At the HSE06 ΔSCF on r2SCAN+rVV10 geometries level, a surface Zn atom (bonded to 4 O; 1.6 Å below the adsorbate-free surface's top heavy atom) beside reacted Ta(NMe2)5 (split into C8H24N4Ta (on Ga and O) and C2H6N (on Ga)) on clean amorphous InGaZnO4 (coverage 0.86 per nm²) (remark: its lab check passed, but had no case like this; one small patch, and a learned potential made the glass; other products may be lower) shows a core-level Zn 2p3/2 binding-energy shift (relative to the substrate's own line) of -0.12 eV. At the r2SCAN+rVV10 level, a Cl atom (bonded to Al; accepting 2 H bonds from O) of intact adsorbed AlCl on (0001)-oriented α-Al2O3 with its surface hydroxylated to 15.3 bridging OH per nm² (coverage 0.73 per nm²) (remark: partly dissociated, with a bond stretched by over 18%) shows a bond length Cl-Al of 2.54 Å, a shortest hydrogen-bond length from H to its acceptor (accepted from O) of 1.99 Å and a height above the adsorbate-free surface's top heavy atom of 2.5 Å.